Calculated properties

Crystal & System & Functional & Remark & Stable charge with the Fermi level at the VBM of Si [e] & Stable charge with the Fermi level at the CBM of Si [e] \\
\hline
Si vacancy with added H near the interface of HfO2/SiO2 on Si(001) & 3.0 Å deep in Si, interface 1, top SiO2/Si(001) interface & DFT (r2SCAN) & one site in one model; shallow levels aren't counted & 1 & -1 \\
Pt on Si's site near the interface of SiO2 on Si(001) (model 3) & Si side of interface 1, d = 3.4 Å & HISS & one site in one model; shallow levels aren't counted & 0.00 & -1 \\
near-interface V_O in a Hf0.5Zr0.5O2/SiO2/Si(001) heterostructure & 3.6 Å into the amorphous Hf0.5Zr0.5O2 from interface 2, the first interface of SiO2 with Hf0.5Zr0.5O2, at a site bonded to 1 Hf + 3 Zr & HISS & one site in one model; shallow levels aren't counted; the defect moves or rebonds away from this site; a lower structure may be missing & 2 & 0.00 \\